First-principles data

MgZn2O3 (No. 119) was studied in vdW-DF-C09, where its lowest zone-center optical phonon frequency (negative if imaginary) equals 110.0 1/cm.
A sheet of Cr2F3Cl3 was studied in HSE03 (remark: doubtful), where its ionization potential (IP) equals 8.03 eV.